MgHgS<sub>2</sub> [R3m, No. 160] was studied in DFT-HSE06, where its calculated VBM–CBM gap equals 1.59 eV.
Within DFT-PBEsol, Ba<sub>2</sub>Mg<sub>3</sub>Ge [R-3m, No. 166] is found to have a calculated VBM–CBM gap of 0.00 eV.
LaScInN<sub>3</sub> [P2/m, No. 10] (in the YScInN<sub>3</sub> lattice) was studied in AM05, where its calculated VBM–CBM gap equals 0.00 eV.
Ti<sub>3</sub>Ir<sub>2</sub>NiZnAl<sub>2</sub> [Amm2, No. 38] was studied in HSE12s, where its calculated VBM–CBM gap equals 0.00 eV.
Within PBEsol+DMFT, Fe<sub>2</sub>Si [P-3m1, No. 164] is found to have a calculated VBM–CBM gap of 0.00 eV.
Within MN15, Cs<sub>6</sub>Au<sub>2</sub>I<sub>3</sub>Br [C2, No. 5] is found to have a calculated VBM–CBM gap of 4.64 eV.
Within DFT-PBEsol, Ga<sub>3</sub>AlBAs<sub>5</sub> [Imm2, No. 44] is found to have a calculated VBM–CBM gap of 0.49 eV.
TlSbF6 [C2/m] (+0.5% biaxial strain in the (001) plane) was studied in sX-LDA, where its calculated VBM–CBM gap equals 4.86 eV.
Sn<sub>2</sub>ZrS<sub>4</sub>Se<sub>2</sub> [P3m1, No. 156] was studied in HSE06+D3(BJ), where its calculated VBM–CBM gap equals 1.23 eV.
AgCu<sub>2</sub> [P6<sub>3</sub>/mmc, No. 194] was studied in DFT-HSE06, where its calculated VBM–CBM gap equals 0.00 eV.
SrO [P6<sub>3</sub>/mmc, No. 194] (input structure in space group P63/mmc) was studied in DFT (LDA), where its calculated VBM–CBM gap equals 2.47 eV. Experiment gives SrO (Fm-3m) a band gap of 5.8 eV.
zinc-blende BeS ((111) biaxial strain, ε = -0.5%) was studied in DFT-HSE06, where its calculated VBM–CBM gap equals 4.13 eV. In the lab, unstrained BeS (F-43m) shows a band gap of 5.5 eV.
HfGeO<sub>4</sub> [Cmmm, No. 65] ((001) biaxial strain, ε = +2%) was studied in evGW0@r2SCAN, where its calculated VBM–CBM gap equals 3.80 eV.
scheelite-type ZrGeO<sub>4</sub> was studied in GW (G0W0 from PBE), where its calculated VBM–CBM gap equals 5.78 eV.
AgGa<sub>2</sub>Zn<sub>5</sub> [I4/mmm, No. 139] was studied in DFT-PBEsol, where its calculated VBM–CBM gap equals 0.00 eV.
Within DFT (LDA), NbRu<sub>2</sub>In [Fm-3m, No. 225] is found to have a calculated VBM–CBM gap of 0.00 eV.